Computed values

- HfSc [P-6m2], (10-13)-oriented surface: r2SCAN surface energy γ 1.69 J/m^2
- Ta7SrO9 [P4/mmm]: the Boltzmann equation for a metal (r²SCAN, scaled by Ziman's formula, with PBEsol's spin-orbit correction) electrical resistivity due to phonon scattering at 77 K in the Ziman approximation, using r2SCAN with any correction for spin-orbit interaction 5.81 micro-ohm cm
- WGe2 [Pnma], (001) surface: r2SCAN surface energy γ 1.88 J/m^2
- ordered Mg0.5Zn0.5Te0.25Se0.75 [C2]: HSEsol calculated band-gap energy 2.69 eV
- NaV2O4 [C2/c]: r²SCAN+U, with HSE06's ε∞ static dielectric constant ε_0 35.1
- Y2SCl2 [R-3m], (0001)-oriented surface: r²SCAN+D4 surface energy γ 0.08 J/m^2
- ZrCuKTe3 [P21/m], temperature: 300: HSE06 κ_ph at room temperature along the most thermally conductive direction, from the BTE at the HSE06 level 1.72 W/m·K, HSE06-BTE average κ_lat at room temperature with no isotope scattering 0.97 W/m·K, 4-phonon scattering normalised by total scattering for heat-transporting modes at room temperature (phonon Boltzmann equation, HSE06 hybrid DFT) 15.3 %, κ-weighted median phonon MFP (HSE06, BTE, 300 K) 10.8 nm, BTE-calculated a-axis lattice thermal conductivity κ_L at room temperature at the HSE06 level 0.42 W/m·K, bb component of the lattice thermal conductivity tensor at room temperature (BTE with HSE06 force constants) 1.72 W/m·K
- CoWB [Pnma], (101)-oriented surface, without spin polarization: r2SCAN surface energy γ 3.98 J/m^2
- Th5AsS4 [Immm], (105)-oriented surface: r2SCAN surface energy γ 0.86 J/m^2
- Mg3Te2Se [Cmc21], temperature: 300: derived from AMSET without the carriers' screening of phonons (r²SCAN's bands fitted to HSE06's, with spin-orbit coupling), and from the phonons' Boltzmann equation (r²SCAN+rVV10) figure of merit zT at 600 K and optimal hole doping, with κ_l scaled from its 300 K value 0.086
- ZnCoFe4O8 [F-43m], temperature: 300, mass of: Fe, mass: 30.0: Boltzmann equation in the hybrid HSE06, with Fe's mass set to 30 mean frequency-normalised phonon broadening at room temperature from HSE06 Boltzmann transport with one element's atomic mass artificially changed 1.77 %, off-diagonal share of the phonon thermal conductivity at room temperature in an HSE06 BTE calculation with the mass of one atomic species changed 3.95 %, Γ_4ph/Γ_total of heat-carrying modes (300 K, BTE, HSE06, modified mass for one element) 4.3 %, median mean free path for heat conduction at room temperature from the phonon Boltzmann equation with HSE06 and a modified mass for one element 126.5 nm
- Au2SrO4 [I41/a], temperature: 300, mass of: O, mass: 49.6: Boltzmann equation in r²SCAN, with O's mass set to 49.6 relative coherence contribution to the lattice thermal conductivity at room temperature (BTE, r2SCAN, one element's mass changed) 2.84 %, 4-phonon to total scattering rate ratio τ_4ph⁻¹/τ_tot⁻¹ for heat-carrying modes with one element's mass rescaled (phonon BTE, r2SCAN, 300 K) 3.9 %, κ-weighted median phonon MFP at room temperature with mass substitution on one element (Boltzmann transport, r2SCAN meta-GGA) 50.5 nm, κ_L along a at room temperature (BTE, r2SCAN, one element's mass modified) 7.88 W/m·K, κ_l,b (300 K, BTE, r2SCAN, mass substitution on one element) 7.88 W/m·K, lattice thermal conductivity along the c axis at room temperature (BTE, r2SCAN, one element's mass modified) 9.34 W/m·K
- TaLaBa2O6 [C2/m]: r²SCAN0 (remark: without LO-TO splitting) maximum zone-center phonon frequency (no LO-TO splitting) 815 cm^-1
- Ca5Ge3O11 [P-1]: r²SCANh clamped-ion dielectric permittivity ε(∞) 3.05, frequency of the lowest Γ-point optical mode 32 cm^-1, frequency of the highest optical mode at the Γ point (LO–TO splitting included) 865 cm^-1
- ordered AgIn0.5Ga0.5Te2 [I-4]: HSE06 magnetization M 0.00 μB/atom
- As4S10 [R3c], (10-11) surface: r2SCAN surface energy γ 0.03 J/m^2